{"compound": "N diffusion along a Σ9 symmetric tilt grain boundary in bcc W with (114) boundary plane and [1-10] tilt axis", "method": "RPBE", "remark": "the same calculation in r2SCAN missed its lab check", "interstitial N migration energy along [1-10] [eV]": 0.89, "interstitial N migration energy along [22-1] [eV]": 2.74}
{"compound": "N diffusion along the coherent interface of Rh(111) with Ru(0001)", "system": "matched at 1:1 surface cells, rotated by 0°, Ru strained by -0.6% and -0.6%", "method": "RPBE", "remark": "the same calculation in r2SCAN missed its lab check; an idealized interface", "interstitial N migration energy along [-101] [eV]": 1.11, "interstitial N migration energy along [1-21] [eV]": 1.11}